DFT results

ordered Sc0.75In0.25N (C2/m)
functional: PBE
directionally averaged hole effective mass (harmonic mean): 0.571 m0

K3NaO6Te2 (P-3), -3.6% (0001) biaxial strain, out-of-plane dimension fixed
functional: PBEsol
directionally averaged hole effective mass (harmonic mean): 2.030 m0
strain energy Es: 14.27 meV atom⁻¹
average in-plane stress (σxx + σyy)/2 (tensile > 0): -3.669 GPa

cubic BaZrO3 (Pm-3m)
functional: PBEsol
remark: doubtful
directionally averaged hole effective mass (harmonic mean): 1.182 m0

KS2Sb (C2/c), shear strain of +3.38% between the [001] and [010] directions
functional: r2SCAN
directionally averaged hole effective mass (harmonic mean): 0.912 m0
strain energy Es: 0.583 meV atom⁻¹
shear stress component: 0.186 GPa